formula & space group & system & functional & remark & result \\
\hline
hexagonal Sc$_2$GaAlO$_6$ & No. 187 & -3.6% biaxial strain in the (0001) plane, other dimensions held & DFT-PBEsol & doubtful & strain-induced change in total energy 46.70 meV per atom \\
trigonal Cd$_3$HgTe$_4$ & No. 156 & +1% biaxial strain in the (0001) plane, other dimensions held & PET-OMAD-S+D3(BJ) (machine-learned potential) & - & strain-induced change in total energy 2.061 meV per atom; ⟨σ$_∥$⟩ (tension positive) 0.972 GPa \\
GeCrTe$_3$ & - & isolated sheet, +3.6% biaxial strain in its plane & MACE-MPA-0 (machine-learned potential) & - & strain-induced change in total energy 20.68 meV per atom; mean in-plane 2D stress (positive = tensile) 2.033 N/m \\
monoclinic Zr$_4$Al$_2$SbP & No. 6 & -1.5% biaxial strain in the (001) plane & MACE-MPA-0 (machine-learned potential) & - & strain-induced change in total energy 5.244 meV per atom; ⟨σ$_∥$⟩ (tension positive) -2.907 GPa \\
Hf3SnSe2S6 & - & sheet, +1.5% biaxial strain in its plane & r2SCAN+rVV10 & - & strain-induced change in total energy 4.974 meV per atom; mean in-plane 2D stress (positive = tensile) 1.332 N/m \\
Mg3Al2N4 & C2/c & +3% uniaxial strain along [001], other dimensions held & PET-MAD-S 1.6 (machine-learned potential) & - & strain-induced change in total energy 6.140 meV per atom; uniaxial normal stress (compression negative) 6.047 GPa \\
Hg2Zn6S7Se & P3m1 & +2% biaxial strain in the (11-20) plane, other dimensions held & SevenNet-0 (machine-learned potential) & - & strain-induced change in total energy 7.465 meV per atom; ⟨σ$_∥$⟩ (tension positive) 2.564 GPa \\
monoclinic BaSrTi$_2$O$_6$ & No. 8 & +1% biaxial strain in the (001) plane & rigid-ion Morse (force field) & doubtful & strain-induced change in total energy 1.782 meV per atom; ⟨σ$_∥$⟩ (tension positive) 2.231 GPa \\
trigonal Ge$_2$As$_2$Te$_5$ & No. 164 & -1.6% biaxial strain in the (0001) plane & rev-vdW-DF2 & - & strain-induced change in total energy 4.047 meV per atom; ⟨σ$_∥$⟩ (tension positive) -1.473 GPa \\
rhombohedral Sn$_2$S$_3$Te & No. 166 & -2% uniaxial strain along [11-20] & PET-OMAD-S (machine-learned potential) & - & strain-induced change in total energy 1.730 meV per atom; uniaxial normal stress (compression negative) -1.094 GPa \\
MoReS$_3$Se & - & isolated sheet, +1.5% uniaxial strain along a shortest lattice vector, other dimensions held & PET-OMat-S (machine-learned potential) & - & strain-induced change in total energy 1.939 meV per atom; uniaxial stress as force per unit width (positive for tension) 1.357 N/m \\
ReTi$_{2}$WS$_{8}$ & #187 & (0001) in-plane biaxial strain of +0.8% & PBE+D3(BJ) & - & strain-induced change in total energy 1.409 meV per atom; ⟨σ$_∥$⟩ (tension positive) 1.806 GPa \\
tetragonal FeCo$_6$Pt & No. 123 & +1.5% biaxial strain in the (110) plane & PET-OMat-S (machine-learned potential) & - & strain-induced change in total energy 5.598 meV per atom; ⟨σ$_∥$⟩ (tension positive) 5.048 GPa \\
Pb2TiHfO6 & Pmm2 & -1% biaxial strain in the (001) plane & DFT (LDA) & - & strain-induced change in total energy 2.193 meV per atom; ⟨σ$_∥$⟩ (tension positive) -2.498 GPa \\
monoclinic MgCd$_2$CoO$_4$ & No. 8 & -4.5% uniaxial strain along [001] & MACE-MPA-0 (machine-learned potential) & - & strain-induced change in total energy 7.587 meV per atom; uniaxial normal stress (compression negative) -3.160 GPa \\
SnSi3 & P3m1 & -0.8% uniaxial strain along [11-20] & GFN1-xTB (tight binding) & - & strain-induced change in total energy 0.441 meV per atom; uniaxial normal stress (compression negative) -0.763 GPa \\